{"compound": "diamond cubic silicon", "system": "zinc–lithium complex (Zn(Si)–Li(i)), charge 0, spin 1/2, about C1 symmetry, nucleus: Si with 4 Si at 2.35 to 2.36 Å, 3.81 Å from the atom with the most spin", "method": "DD-PBE0 on HSE06 geometries", "remark": "probably depends on the cell's size; the isotropic part lacks core polarization", "isotropic part of the ²⁹Si hyperfine tensor [MHz]": -5.25, "anisotropic HF interaction constant b for ²⁹Si (defined by A∥ = a + 2b) [MHz]": -3.10}
{"compound": "beta-silicon carbide", "system": "phosphorus–hydrogen complex (P(Si)–H(i)), 3C polytype, charge +1, spin 1/2, about C3v symmetry, nucleus: Si with 4 C at 1.86 to 1.92 Å, 2.66 Å from the atom with the most spin, mean of 3 alike", "method": "PBEsol on HSE06 geometries", "remark": "this charge is never the stable one; the isotropic part lacks core polarization", "isotropic part of the ²⁹Si hyperfine tensor [MHz]": -32.1, "anisotropic HF interaction constant b for ²⁹Si (defined by A∥ = a + 2b) [MHz]": -0.95}